Q: What does PBEsol give for the point defect v_W^× in orthorhombic W2MoSi6 (#69) (cell size N_atoms = 27)?
A: The density of states within about 0.4 eV of the Fermi level is 0.163 states/eV per atom.